Simulation summary

r2SCAN+D3(BJ) predicts that a sheet of V2Pt3S3Se7 in Cm (1 layer) has a cleavage energy Ecl of 0.43 J m⁻². PBEsol+DMFT predicts that a neutral vacant germanium site (Va_Ge) in LaMnGe in P4/nmm (24-atom cell) has a maximum PM-phase persistent d-shell moment of 2.908 μ_B and a max. d-shell μ_inst of 3.228 μ_B. PBEsol predicts that HfTiCoIn in P4mm has a lowest zone-centre optic mode frequency (negative when imaginary) of 70.77 cm-1. HSE06 predicts that Ti3TaNb2Ru6(10-10) surface in P-3m1 (3.8 Å film) (remark: doubtful: it includes the strain energy of another functional's geometry) has an E_surf of 2.76 J m⁻². r2SCAN predicts that a neutral vacant selenium site (Va_Se) in KCrSeTe in R3m (28-atom cell) has a mean outward relaxation of the nearest neighbours around the defect of 0.218 Å and a maximum change in position of a host atom of 0.222 Å. PBEsol predicts that a neutral vacant tungsten site (Va_W) (10-fold site) in W2B3 in Imm2 (25-atom cell, B-rich) has a defect formation energy of 1.60 eV. optPBE-vdW gives antimony on the titanium site (Sb_Ti) in karrooite (magnesium dititanate) in Cmcm (1 in 12) a total magnetic moment per cell of 0.991 μ_B and a largest local magnetic moment (spin contribution) of 0.174 μ_B. HSE06 predicts that the (11-20) surface of CoNi2InSb in P-6m2 (8.2 Å film) (remark: doubtful) has a workfunction of 4.29 eV.